| compound | case | theory | remark | result |
|---|---|---|---|---|
| amorphous InGaZnO₄ surface with 6.9 OH groups per nm² | band of the O-H stretch of weakly hydrogen-bonded OH bonded to Ga and In (one mode per cell) at the reacting site before the step O-Si(SiCl3)Cl2* + H2O → O-Si(SiCl3)Cl(OH)* + HCl (earlier: Si2Cl6 binds at O-H and loses Cl as HCl; SiCl3 = trichlorosilyl), lateral cell size 1.2 nm² | r²SCAN+rVV10 | such values missed their lab check in r2SCAN+rVV10; one small patch, and a learned potential made the glass | harmonic frequency 3711 cm^-1; harmonic frequency with H replaced by D 2701 cm^-1 |
| rock-salt CaO with 8 Ba for Ca in 16 formula units | one quasi-random cell, stress-free, space group P1 | r²SCAN+rVV10 | not checked against measurements | ECN of Ca 5.2; max. Ca displacement from ideal site 0.36 Å; max. O displacement from ideal site 0.41 Å |
| In-Ga-Zn oxide (amorphous, 1:4:1 metal atomic ratio) | Zn atom (bonded to 5 O and 1 H; to 5 O without the defect; 1.86 Å from the defect) at an O vacancy holding two H (charge 0; as two H on metals; the missing O was bonded to 3 Ga and 1 Zn; nearest metals Ga at 1.7 Å, Ga at 2.0 Å, Ga at 2.4 Å, Zn at 2.7 Å and Ga at 3.5 Å) | HSE06 on r²SCAN geometries | such values missed their lab check; a learned potential made the glass | nuclear quadrupole coupling constant C_Q of ⁶⁷Zn -30.2 MHz |
| hydroxylated m-ZrO₂(-111) at a bridging OH coverage of 4.5 nm⁻² | surface Zr atom (bonded to 6 O, and to O of the adsorbate; 1.3 Å below the adsorbate-free surface's top heavy atom) beside intact adsorbed H2O2, coverage = 0.75/nm2 | r²SCAN on r²SCAN+rVV10 geometries | at best metastable, as a reacted form is lower; a bond of the surface opens | Q_Bader of Zr (ground state) 2.68 e; Bader charge of Zr with the core hole (hole charge included) 2.72 e |